First-principles data

Crystal, Case, Functional, Remark, Share of surface-reflected electrons that conserve k∥, Interband reflection probability of electrons
"fcc-Cu(100) with post-deposition-annealed Cl, 3.9 atoms/nm² placed at random", "sample-averaged (N = 2), 102 Å² surface area per cell", r²SCAN, not checked against measurements; the samples are probably one ordered structure, 0.46, 0.00
hcp Ru(11-20) surface with a single Al adatom per surface supercell, 80 Å² surface supercell, r²SCAN, not checked against measurements, 0.68, 0.49
fcc Rh(111) with one adsorbed O atom per cell, 100 Å² surface cell, r²SCAN, not checked against measurements, 0.66, 0.39
fcc Ir(111) slab with one Ta adsorbate atom per surface supercell, 102 Å² surface supercell, r²SCAN, not checked against measurements, 0.60, 0.46
CsCl-type NiAl(110) roughened by a two-layer-high mound of about one monolayer of its own atoms, 93 Å² surface supercell, r²SCAN, not checked against measurements, 0.30, 0.14
θ-CuAl2(110) (Al-terminated) with one Si_ads per cell, "cut with its top layer 1.35 Å above the next (Al) layer, termination variant 1, 163 Å² surface cell", r²SCAN, not checked against measurements, 0.75, 0.28
"fcc-Al(111) with post-deposition-annealed C, 8.1 atoms/nm² placed at random", "sample-averaged (N = 2), 111 Å² surface area per cell", r²SCAN, not checked against measurements, 0.21, 0.10
IrAl(110) (CsCl structure type) with a single Ta atom adsorbed per surface supercell, 101 Å² surface supercell, r²SCAN, not checked against measurements; a wider cell would probably scatter more, 0.85, 0.08